Simulation summary

| Crystal | Space group | System | Functional | Remark | Result |
|---|---|---|---|---|---|
| Co1 Ga4 Rh3 (110) surface | P4/mmm | 8.4 Å film | DFT-PBEsol | - | density of states within about 0.2 eV of the Fermi energy 0.512 states/eV per atom; spin polarisation near the Fermi level -12.19 %; largest local spin magnetic moment μ_spin 0.199 μ_B |
| Cu1 Fe1 Pt1 | Imm2 | - | AM05 | - | density of states within about 0.2 eV of the Fermi energy 0.585 states/eV per atom; Fermi velocity averaged over the Fermi surface 4.459 10⁵ m/s; spin polarisation near the Fermi level -45.98 %; largest local spin magnetic moment μ_spin 2.840 μ_B |
| Mo1 V6 (11-20) surface | R-3 | 16.7 Å film | SCAN+rVV10 | - | density of states within about 0.2 eV of the Fermi energy 1.422 states/eV per atom |
| BaPtZnIn | R3m | (11-20) surface, 6.7 Å film | r²SCAN+SOC | - | density of states within about 0.2 eV of the Fermi energy 0.438 states/eV per atom |
| Te1 Ti2 (001) surface | C2/m | 9.4 Å film | vdW-DF-C09 | doubtful: the average over energy may be far from the value at the Fermi level itself, and can even change the other way | density of states within about 0.2 eV of the Fermi energy 1.162 states/eV per atom |
| La4 Sc1 Y4 (001) surface | I4/mmm | 7.6 Å film | DFT-PBEsol | - | density of states within about 0.2 eV of the Fermi energy 1.927 states/eV per atom |
| Mg2B | P-3m1 | - | MGGAC | - | density of states within about 0.2 eV of the Fermi energy 0.209 states/eV per atom |
| Rh5 Sc1 Ti4 | P4/mmm | - | DFT-r2SCAN | - | density of states within about 0.2 eV of the Fermi energy 0.992 states/eV per atom |
| Au2 Zr1 | I4/mmm | - | BEEF-vdW | - | density of states within about 0.2 eV of the Fermi energy 0.578 states/eV per atom; Fermi velocity averaged over the Fermi surface 2.359 10⁵ m/s |
| Ga3 Ru1 Sr2 (10-10) surface | P63/mmc | 5.0 Å film | DFT-PBEsol | - | density of states within about 0.2 eV of the Fermi energy 0.781 states/eV per atom |
| Fe1 Ni1 Ti4 | - | slab model of the (110) surface, about 8 Å thick, with Co for the outermost Fe | DFT-PBEsol | - | density of states within about 0.2 eV of the Fermi energy 1.173 states/eV per atom |
| CoNi3 | R-3m | - | DFT-r2SCAN | - | density of states within about 0.2 eV of the Fermi energy 1.066 states/eV per atom; Fermi velocity averaged over the Fermi surface 3.451 10⁵ m/s; spin polarisation near the Fermi level -73.85 %; polycrystalline shear modulus in the Voigt-Reuss-Hill approximation 106.8 GPa; Hill-averaged Young's modulus 275.8 GPa; elastic stiffness constant C11 405.7 GPa |